Simulation summary

Ba$_4$Sr$_5$Ca$_3$ [P$\bar{1}$] | r2SCAN meta-GGA | plasma energy: 0.78 eV | RMS Fermi velocity: 1.76 ×10⁵ m/s | ρ$_{0λ}$ product: 165 ×10⁻¹⁶ Ω m² | minimum plasma energy ħω_p: 0.70 eV | maximum plasma frequency: 0.85 eV | ρ × λ (best axis): 146 ×10⁻¹⁶ Ω m²
BaMg$_2$Al [Cmcm] | r2SCAN meta-GGA | plasma energy: 3.17 eV | RMS Fermi velocity: 4.51 ×10⁵ m/s | ρ$_{0λ}$ product: 23.5 ×10⁻¹⁶ Ω m² | minimum plasma energy ħω_p: 2.86 eV | maximum plasma frequency: 3.64 eV | ρ × λ (best axis): 19.1 ×10⁻¹⁶ Ω m²
CaAu$_3$Al$_2$ [Pnma] | r2SCAN meta-GGA | plasma energy: 3.48 eV | RMS Fermi velocity: 4.98 ×10⁵ m/s | ρ$_{0λ}$ product: 21.9 ×10⁻¹⁶ Ω m² | minimum plasma energy ħω_p: 3.33 eV | maximum plasma frequency: 3.58 eV | ρ × λ (best axis): 20.9 ×10⁻¹⁶ Ω m²
V5Mo2 [C2/m] | r2SCAN meta-GGA | plasma energy: 5.01 eV | RMS Fermi velocity: 3.44 ×10⁵ m/s | ρ$_{0λ}$ product: 7.55 ×10⁻¹⁶ Ω m² | minimum plasma energy ħω_p: 4.90 eV | maximum plasma frequency: 5.11 eV | ρ × λ (best axis): 7.25 ×10⁻¹⁶ Ω m²